Simulation summary

Co-for-Ru substitution at the Σ7 [-111] (321) symmetrical tilt GB of RuAl (CsCl prototype), number of solute atoms per unit GB area = 1.0 nm⁻² by DFT (PBEsol) (remark: the functionals differ on the solute's moment) → m_Co, magnetic moment of the Co solute 0.00 μB